Computed values

PW6B95-D3(BJ)//ωB97X-D3(BJ) run on the product complex of the gas-phase abstraction Hf(CH3O)4 + O → Hf(CH3O)3(HCHO) + OH, triplet (remark: not checked against measurements) finished: enthalpy at 298 K with respect to the infinitely separated reactants = -109.5 kJ/mol
PBE0-D3(BJ)//ωB97X-D3(BJ) run on reactant complex (RC) for the ligand-exchange reaction AlH(CH₃)₂ + BBr₃ → AlH(CH₃)Br + BBr₂CH₃ in the gas phase, singlet (remark: not checked against measurements) finished: enthalpy at 298 K with respect to the infinitely separated reactants = -138.0 kJ/mol
ωB97M-V//ωB97X-D3(BJ) run on the reactant complex of the gas-phase ligand exchange RhCl3 + SiH(CH3)3 → RhHCl2 + SiCl(CH3)3, singlet (remark: not checked against measurements; a ground state's spin is unsure) finished: enthalpy at 298 K with respect to the infinitely separated reactants = -135.3 kJ/mol
r2SCAN-D4//ωB97X-D3(BJ) run on CoH(PF₃)₃···CH₃CH₂I precursor complex on the gas-phase oxidative-addition pathway to CoH(C₂H₅)I(PF₃)₃, singlet (remark: not checked against measurements) finished: enthalpy at 298 K with respect to the infinitely separated reactants = -113.2 kJ/mol
ωB97M-V//ωB97X-D3(BJ) run on product complex for the gas-phase protonolysis reaction TiHCl₃ + H₂ → TiH₂Cl₂ + HCl, singlet (remark: not checked against measurements) finished: enthalpy at 298 K with respect to the infinitely separated reactants = 146.8 kJ/mol
PW6B95-D3(BJ)//ωB97X-D3(BJ) run on product complex of the gas-phase reaction Hf(CH3)2Cp2 + Si(OH)3(Si(OH)3) → Hf(Si(OH)3)(CH3)Cp2 + Si(OH)3(CH3), singlet; second reactant: a molecular model of an oxygen vacancy, which is an Si-Si bond; surface modeled: silica (remark: not checked against measurements) finished: enthalpy at 298 K with respect to the infinitely separated reactants = -100.6 kJ/mol
r2SCAN-D4//ωB97X-D3(BJ) run on the reactant complex of the gas-phase ligand exchange Hf(C2H5)Cl3 + Zn(C2H5)2 → Hf(C2H5)2Cl2 + Zn(C2H5)Cl, singlet (remark: not checked against measurements) finished: enthalpy at 298 K with respect to the infinitely separated reactants = -19.6 kJ/mol
PW6B95-D3(BJ)//ωB97X-D3(BJ) run on reactant complex of the gas-phase oxidative addition Ir(hfac)(CO) + N2H4 → Ir(hfac)(NH2)2(CO), singlet; hfac: hexafluoroacetylacetonate (remark: not checked against measurements) finished: enthalpy at 298 K with respect to the infinitely separated reactants = -221.9 kJ/mol
PBE0-D3(BJ)//ωB97X-D3(BJ) run on the product complex of the gas-phase reaction WCl5 + Si(OSiH3)3 → WCl4 + SiCl(OSiH3)3, triplet; second reactant: a molecular model of an E′ centre, which is a threefold Si with an unpaired electron; surface modeled: silica (remark: not checked against measurements; strong spin-orbit coupling is left out) finished: enthalpy at 298 K with respect to the infinitely separated reactants = -271.6 kJ/mol
PW6B95-D3(BJ)//ωB97X-D3(BJ) run on reactant complex of the gas-phase ligand exchange CoCp2 + Al(CH3)3 → Co(CH3)Cp + Al(CH3)2Cp, doublet (remark: not checked against measurements) finished: enthalpy at 298 K with respect to the infinitely separated reactants = -40.0 kJ/mol
PBE0-D3(BJ)//ωB97X-D3(BJ) run on product complex for the gas-phase ligand-exchange reaction GaH(CH₃)₂ + AlH₃ → GaH₂(CH₃) + AlH₂(CH₃), singlet (remark: not checked against measurements) finished: enthalpy at 298 K with respect to the infinitely separated reactants = -146.3 kJ/mol
ωB97M-V//ωB97X-D3(BJ) run on pre-reactive complex of the gas-phase protonolysis reaction MoOCl₄ + CH₃C(O)OH -> MoO(CH₃C(O)O)Cl₃ + HCl, singlet (remark: not checked against measurements) finished: enthalpy at 298 K with respect to the infinitely separated reactants = -72.9 kJ/mol
PW6B95-D3(BJ)//ωB97X-D3(BJ) run on NiCl₂···SiH₂Cl₂ precursor complex on the gas-phase oxidative-addition pathway to NiH(SiHCl₂)Cl₂, triplet (remark: not checked against measurements) finished: enthalpy at 298 K with respect to the infinitely separated reactants = -39.9 kJ/mol
r2SCAN-D4//ωB97X-D3(BJ) run on reactant complex of the gas-phase ligand exchange Ti(N(CH3)2)2Cl2 + Zn(C2H5)2 → Ti(N(CH3)2)2(C2H5)Cl + Zn(C2H5)Cl, singlet (remark: not checked against measurements) finished: enthalpy at 298 K with respect to the infinitely separated reactants = -29.7 kJ/mol
PBE0-D3(BJ)//ωB97X-D3(BJ) run on the reactant complex of the gas-phase ligand exchange NbH3F2 + AlH3 → NbH4F + AlH2F, singlet (remark: not checked against measurements) finished: enthalpy at 298 K with respect to the infinitely separated reactants = -117.7 kJ/mol
PBE0-D3(BJ)//ωB97X-D3(BJ) run on pre-reactive complex in the gas-phase reaction of MoI₄ with CH₃CH(CH₃)OH forming Mo(CH₃CH(CH₃)O)I3 and HI, triplet (remark: not checked against measurements) finished: enthalpy at 298 K with respect to the infinitely separated reactants = -62.8 kJ/mol